First-principles data

Compound; Space group; Case; Theory; Remark; γ_surf [J/m2]
intermetallic Nb2Co7(001) slab; #12; 17.5 Å slab; GGA-PBEsol; -; 2.8
Ca4 Ge1 S5(100) slab; #79; 13.3 Å slab; GGA-PBEsol; -; 0.6
Br1 I1 Li2(010) slab; #8; 6.5 Å slab; PET-OMat-S+D3(BJ) (machine-learned potential); -; 0.3
beta-LiSn(001) slab; -; 4.3 Å slab; GGA-PBEsol; -; 0.6
Ni6In2SnSb (nickel indium tin antimonide); #187; (11-20) face, 6.2 Å slab; HSE06; doubtful: it includes the strain energy of another functional's geometry; 1.2
Ti2In; Cmcm; (010) surface, 14.4 Å film; MS-PBEl; doubtful: it includes the strain energy of another functional's geometry; 1.5
intermetallic RhCu8(110) slab; #139; 10.7 Å slab; LDA; doubtful: it includes the strain energy of another functional's geometry; 2.2
As1 Nb2 P1(010) slab; #44; 5.1 Å slab; rMS-RPBEl; doubtful: it includes the strain energy of another functional's geometry; 2.4